First-principles data

| Formula | Symmetry | System | Method | Result |
|---|---|---|---|---|
| Mn2MoS2Se4 | P3m1 | - | PBEsol+SOC | density of states within about 0.2 eV of the Fermi energy 0.566 states/eV per atom; max. atomic spin moment ms 2.505 μB; largest orbital moment magnitude on any atom 0.065 μB |
| Ag2CdZn3Ga2S8 | P1 | +1.5% uniaxial strain along [010] | r²SCAN | average volume per atom 21.3 Å³ per atom |